Simulation summary

Rh monomer on Ir(100) | r²SCAN+rVV10 | shortest distance to an Ir atom at the transition state of the lowest-barrier hop 2.37 angstrom | hTS of the easiest hop (zero at the clean surface's outermost atom) 1.87 angstrom | net atomic charge from Bader analysis at the saddle of the easiest hop 0.12 e | adatom spin moment magnitude (Hirshfeld) at the lowest-barrier hopping saddle point 0.90 μB